DFT results

crystal & case & method & remark & harmonic wavenumber (intensity-weighted mean) [cm-1] \\
\hline
α-cristobalite SiO2(101) with 4.9 single silanols per nm² & band of the bend of OH bonded to Si (mixed with the Si-O stretch of OH bonded to Si; motion of the slab's own bonds; 2 modes per cell) at the reacting site before the step Mo(CO)6 → Mo(CO)5* + CO, 1.6 nm² cell & DFT-PBEsol & such values missed their lab check in r2SCAN+rVV10 & 990 \\